Q: What does DFT (r2SCAN) give for orthorhombic CsCuGeSe3(110) surface (P222_1, orthorhombic)?
A: The surface energy is 0.21 J m-2.

Task: estimate the DFT (r2SCAN) result for spinel zinc gallium oxide(100) surface (Fd-3m, cubic).
Answer: surface energy 1.38 J m-2

Q: What does DFT (r2SCAN) give for ullmannite-type IrSbSe(110) surface?
A: The surface energy is 1.53 J m-2.

Task: estimate the DFT (r2SCAN) result for cubic Ag3Hg(110) surface (Pm-3m, cubic).
Answer: surface energy 0.87 J m-2

Q: What does DFT (r2SCAN) give for the (120) surface of ReRuOsB6 (Ama2)?
A: The surface energy is 2.96 J m-2.

Task: estimate the DFT (r2SCAN) result for orthorhombic BeGeN2(120) surface (Pna2_1, orthorhombic).
Answer: surface energy 2.09 J m-2

Task: estimate the DFT (r2SCAN) result for the (10-10) face of hexagonal rhenium triboride (ReB3) (P6_3/mmc, hexagonal).
Answer: surface energy 1.96 J m-2

Q: What does DFT (r2SCAN) give for orthorhombic ZnHfN2(320) surface (Pna2_1, orthorhombic) (remark: may be polar)?
A: The surface energy is 1.96 J m-2.